Calculated properties

crystal	symmetry	theory	result
In2BN3	#36	PET-OMAD-S+D3(BJ) (machine-learned potential)	lowest optical phonon at the zone centre (negative if imaginary) 107.3 cm⁻¹
PtPdNi2	#99	PBE	lattice constant a 2.716 Å; lattice constant c 7.206 Å; density 13.08 g/cm³; mean distance to the nearest neighbour 2.541 Å